DFT results

ScS (P63/mmc), (10-10) surface, 9.2 Å film / HISS / DOS within ~0.2 eV of E$_{F}$: 0.488 states/eV per atom